1. Sn2Au7Rb2Cs2 [R3m, #160]: PBEsol+D3(BJ) (remark: doubtful: it includes the strain energy of another functional's geometry) energy of mixing from Cs4Au7Sn2 and Rb4Au7Sn2 in the R-3m structure 0.424 meV/atom
2. Sn2Au7RbCs3 [R3m, #160]: PBE+D3(BJ) (remark: doubtful: it includes the strain energy of another functional's geometry) energy of mixing from Cs4Au7Sn2 and Rb4Au7Sn2 in the R-3m structure -4.769 meV/atom